Compound, Symmetry, Functional, Result
PbMnO3, Pnnm, r2SCAN, calculated smallest valence-to-conduction band separation at the same k-point 2.08 eV
Ca4MgO5, R-3m, r2SCAN, magnetic moment per atom 0.00 μB/atom
GdNbO4, I41/a, r2SCAN+rVV10, formation enthalpy -3.46 eV/atom
Fe2Ni, P-3m1, r2SCAN, formation enthalpy 0.00 eV/atom